First-principles data

Formula  Theory  Remark  Surface migration energy by the hopping mechanism, easiest direction [eV]
single Cr atom adsorbed on monolayer MoS2  rev-vdW-DF2  the same calculation in r2SCAN+rVV10 missed its lab check on barriers  0.269